{"compound": "Pa2RaS6", "space_group": "P-31m", "method": "r2SCAN+rVV10", "magnitude of e²qQ/h at the S site [MHz]": 1.84, "highest-frequency S NQR line [MHz]": 0.929}
{"compound": "MnSeTe4Zn4", "space_group": "I-4", "method": "r2SCAN+rVV10", "magnitude of e²qQ/h at the Mn site [MHz]": 1.01, "highest-frequency Mn NQR line [MHz]": 0.303, "electric field gradient Vzz at Te [×10²¹ V/m²]": -10.6, "quadrupole asymmetry parameter for tellurium": 0.28, "electric field gradient Vzz at Se [×10²¹ V/m²]": -0.60, "quadrupole asymmetry parameter for selenium": 0.00}
{"compound": "CaIn4Ru", "space_group": "Pmma", "method": "DFT (r2SCAN)", "magnitude of e²qQ/h at the Ru site [MHz]": 47.2, "highest-frequency Ru NQR line [MHz]": 14.0}
{"compound": "TiCrGaC", "space_group": "P63mc", "method": "DFT (r2SCAN)", "magnitude of e²qQ/h at the Cr site [MHz]": 3.07, "highest-frequency Cr NQR line [MHz]": 1.72, "electric field gradient Vzz at Ga [×10²¹ V/m²]": -13.9, "quadrupole asymmetry parameter for gallium": 0.12, "magnitude of e²qQ/h at the Ga site [MHz]": 57.3, "highest-frequency Ga NQR line [MHz]": 28.7}
{"compound": "BaLa4O8Sr", "space_group": "Pmc21", "method": "DFT (r2SCAN)", "magnitude of e²qQ/h at the Sr site [MHz]": 39.5, "highest-frequency Sr NQR line [MHz]": 6.59}
{"compound": "LiO5PaV", "space_group": "C2/c", "method": "DFT (r2SCAN)", "magnitude of e²qQ/h at the V site [MHz]": 9.83, "highest-frequency V NQR line [MHz]": 2.10}
{"compound": "CGa2Nb3", "space_group": "P4132", "method": "DFT (r2SCAN)", "magnitude of e²qQ/h at the Ga site [MHz]": 22.0, "highest-frequency Ga NQR line [MHz]": 11.0, "electric field gradient Vzz at C [×10²¹ V/m²]": -0.90, "quadrupole asymmetry parameter for carbon": 0.00}
{"compound": "K7NbO24S6", "space_group": "R-3", "method": "DFT (r2SCAN)", "magnitude of e²qQ/h at the S site [MHz]": 10.2, "highest-frequency S NQR line [MHz]": 5.11}
{"compound": "AmBa2O6Os", "space_group": "Fm-3m", "method": "DFT (r2SCAN)", "magnitude of e²qQ/h at the O site [MHz]": 3.29, "highest-frequency O NQR line [MHz]": 0.987}
{"compound": "Cu2GeHgSTe3", "space_group": "Cm", "method": "r2SCAN+rVV10", "magnitude of e²qQ/h at the Ge site [MHz]": 6.01, "highest-frequency Ge NQR line [MHz]": 1.00, "electric field gradient Vzz at S [×10²¹ V/m²]": 10.7, "quadrupole asymmetry parameter for sulfur": 0.23, "magnitude of e²qQ/h at the S site [MHz]": 17.9, "highest-frequency S NQR line [MHz]": 9.01}
{"compound": "AlGaS3", "space_group": "Cmc21", "method": "r2SCAN+rVV10", "magnitude of e²qQ/h at the Al site [MHz]": 1.87, "highest-frequency Al NQR line [MHz]": 0.540}
{"compound": "Ba2Au7Bi", "space_group": "P-4m2", "method": "DFT (r2SCAN)", "magnitude of e²qQ/h at the Bi site [MHz]": 544, "highest-frequency Bi NQR line [MHz]": 90.7}
{"compound": "K3Mg2O6Sb", "space_group": "C2/m", "method": "DFT (r2SCAN)", "magnitude of e²qQ/h at the Sb site [MHz]": 48.8, "highest-frequency Sb NQR line [MHz]": 14.6}
{"compound": "Cd2HgSSe2", "space_group": "Cmc21", "method": "r2SCAN+rVV10", "magnitude of e²qQ/h at the S site [MHz]": 4.79, "highest-frequency S NQR line [MHz]": 2.62}
{"compound": "AlCuIr2Zn2Zr3", "space_group": "Amm2", "method": "DFT (r2SCAN)", "magnitude of e²qQ/h at the Zn site [MHz]": 7.49, "highest-frequency Zn NQR line [MHz]": 2.10, "electric field gradient Vzz at Al [×10²¹ V/m²]": 1.32, "quadrupole asymmetry parameter for aluminum": 0.87, "magnitude of e²qQ/h at the Al site [MHz]": 4.67, "highest-frequency Al NQR line [MHz]": 1.26}
{"compound": "In2LaMg", "space_group": "Cmcm", "method": "DFT (r2SCAN)", "magnitude of e²qQ/h at the Mg site [MHz]": 1.15, "highest-frequency Mg NQR line [MHz]": 0.310, "electric field gradient Vzz at In [×10²¹ V/m²]": 5.48, "quadrupole asymmetry parameter for indium": 0.43, "magnitude of e²qQ/h at the In site [MHz]": 102, "highest-frequency In NQR line [MHz]": 16.8}
{"compound": "CaCu2S2", "space_group": "P-3m1", "method": "DFT (r2SCAN)", "magnitude of e²qQ/h at the Cu site [MHz]": 5.38, "highest-frequency Cu NQR line [MHz]": 2.69, "electric field gradient Vzz at S [×10²¹ V/m²]": -0.138, "quadrupole asymmetry parameter for sulfur": 0.00, "magnitude of e²qQ/h at the S site [MHz]": 0.232, "highest-frequency S NQR line [MHz]": 0.116}
{"compound": "AlPd2Sc2", "space_group": "Immm", "method": "DFT (r2SCAN)", "magnitude of e²qQ/h at the Pd site [MHz]": 226, "highest-frequency Pd NQR line [MHz]": 67.3, "electric field gradient Vzz at Al [×10²¹ V/m²]": 3.06, "quadrupole asymmetry parameter for aluminum": 0.66, "magnitude of e²qQ/h at the Al site [MHz]": 10.9, "highest-frequency Al NQR line [MHz]": 3.04}
{"compound": "CsMnO2", "space_group": "C2/c", "method": "r2SCAN+U", "magnitude of e²qQ/h at the Mn site [MHz]": 99.5, "highest-frequency Mn NQR line [MHz]": 29.5, "electric field gradient Vzz at O [×10²¹ V/m²]": -1.91, "quadrupole asymmetry parameter for oxygen": 0.93, "magnitude of e²qQ/h at the O site [MHz]": 1.18, "highest-frequency O NQR line [MHz]": 0.317}
{"compound": "C12H6KN4O2S", "space_group": "P21/m", "method": "r2SCAN+rVV10", "magnitude of e²qQ/h at the O site [MHz]": 7.58, "highest-frequency O NQR line [MHz]": 2.27, "electric field gradient Vzz at S [×10²¹ V/m²]": 3.54, "quadrupole asymmetry parameter for sulfur": 0.75, "magnitude of e²qQ/h at the S site [MHz]": 5.94, "highest-frequency S NQR line [MHz]": 3.24}
{"compound": "As2Fr2Si", "space_group": "Ibam", "method": "r2SCAN+rVV10", "magnitude of e²qQ/h at the As site [MHz]": 123, "highest-frequency As NQR line [MHz]": 70.5}
{"compound": "C8H7IO", "space_group": "Cc", "method": "r2SCAN+rVV10", "magnitude of e²qQ/h at the I site [MHz]": 1840, "highest-frequency I NQR line [MHz]": 550}
{"compound": "AsHK2", "space_group": "Cmcm", "method": "r2SCAN+rVV10", "magnitude of e²qQ/h at the As site [MHz]": 216, "highest-frequency As NQR line [MHz]": 108, "electric field gradient Vzz at H [×10²¹ V/m²]": 1.40, "quadrupole asymmetry parameter for hydrogen": 0.00, "magnitude of e²qQ/h at the H site [MHz]": 0.096, "highest-frequency H NQR line [MHz]": 0.072}
{"compound": "K3MoO6Sr2", "space_group": "C2/m", "method": "r2SCAN+U", "magnitude of e²qQ/h at the Mo site [MHz]": 2.64, "highest-frequency Mo NQR line [MHz]": 0.790}
{"compound": "Au3Ge4PdSr2", "space_group": "P-4m2", "method": "DFT (r2SCAN)", "magnitude of e²qQ/h at the Pd site [MHz]": 43.0, "highest-frequency Pd NQR line [MHz]": 12.9}
{"compound": "BNa3O7SiSn", "space_group": "P21/m", "method": "DFT (r2SCAN)", "magnitude of e²qQ/h at the B site [MHz]": 2.52, "highest-frequency B NQR line [MHz]": 1.30}
{"compound": "Ba2LaAu6", "space_group": "P6/mmm", "method": "DFT (r2SCAN)", "magnitude of e²qQ/h at the La site [MHz]": 16.7, "highest-frequency La NQR line [MHz]": 3.58}
{"compound": "HHfISe", "space_group": "R3m", "method": "r2SCAN+rVV10", "magnitude of e²qQ/h at the I site [MHz]": 225, "highest-frequency I NQR line [MHz]": 67.5}
{"compound": "HfRhZr", "space_group": "Cmcm", "method": "DFT (r2SCAN)", "magnitude of e²qQ/h at the Zr site [MHz]": 15.0, "highest-frequency Zr NQR line [MHz]": 4.48, "electric field gradient Vzz at Rh [×10²¹ V/m²]": -2.18, "quadrupole asymmetry parameter for rhodium": 0.03}
{"compound": "AsCaO6Ta", "space_group": "P-31c", "method": "DFT (r2SCAN)", "magnitude of e²qQ/h at the Ta site [MHz]": 1622, "highest-frequency Ta NQR line [MHz]": 348, "electric field gradient Vzz at As [×10²¹ V/m²]": -0.46, "quadrupole asymmetry parameter for arsenic": 0.00, "magnitude of e²qQ/h at the As site [MHz]": 3.45, "highest-frequency As NQR line [MHz]": 1.72}
{"compound": "Au2MgTi", "space_group": "Pmmm", "method": "DFT (r2SCAN)", "magnitude of e²qQ/h at the Ti site [MHz]": 11.8, "highest-frequency Ti NQR line [MHz]": 2.52}
{"compound": "fergusonite lutetium niobate", "space_group": "C2/c", "method": "DFT (r2SCAN)", "magnitude of e²qQ/h at the Nb site [MHz]": 76.4, "highest-frequency Nb NQR line [MHz]": 12.3}